DFT results

[r2SCAN+rVV10] bare Pnma-NiSi(010) (shortest cell edge along b), F atom (bonded to S; one of 3 alike) of intact adsorbed SF4, surface coverage 0.89 nm⁻² (remark: the thin slab distorts; the surface is metastable, as it has a lower form; at best metastable, as a reacted form is lower): fluorine–sulfur bond length = 1.63 Å, height along the surface normal, measured from the adsorbate-free slab's topmost heavy atom = 3.0 Å